According to r²SCAN, CdIr₅NiMgB₂ (P4₂/mnm, tetragonal) has an energy of formation of -0.3 eV/atom.

At the HSE06 with spin-orbit coupling where it matters, at 300 K level, Cu₂SrGeSe₂S₂ (P3₁21, trigonal) (carriers: holes) shows a density-of-states mass of the holes in HSE06 of 1.08 mₑ.

According to r²SCAN, GaAg₂O₃ (P6₃/mcm, hexagonal) has a net moment of 0.0 μB/atom.

At the r²SCAN level, RuIrP2 (P21/m) shows a calculated band gap of 0.0 eV.